{"formula": "HfO₂(1̄11) (monoclinic, hydroxylated, 2.3 terminal OH nm⁻² + 2.3 bridging OH nm⁻²)", "case": "surface Hf atom (bonded to 7 O; 1.5 Å below the adsorbate-free surface's top heavy atom) beside reacted Ta(NtBu)(NEt2)3 (turned into C16H40N4Ta (with H from the slab, on O)), 0.57 nm⁻² coverage", "xc": "HSE06 ΔSCF on r2SCAN+rVV10 geometries", "remark": "its lab check passed, but had no case like this; its calibration, in a metal, may not carry over; other products may be lower; less sure for a transition metal in a compound", "core-level Hf 4f7/2 binding energy (from the vacuum level of the adsorbate-free surface, calibrated to one measured line) [eV]": 21.11}